Task: estimate the r2SCAN result for the 180° polarization domain wall on (21-30) in wurtzite-structure CuBr (an IDB* with a kink every 2½ cells, whose step moves those kinks) (remark: not checked against measurements).
Answer: wall energy 11.6 mJ/m², barrier for the whole wall to move one step 32.1 mJ/m² and change in polarization across the wall 59.3 μC/cm²